[DFT (PBEsol)] PtCa2Ge2 [C2/m], Pb substituting for Ge (Pb_Ge) (4-fold site), substituted fraction x = 1/12: density of states within about 0.4 eV of the Fermi energy = 0.431 states/eV per atom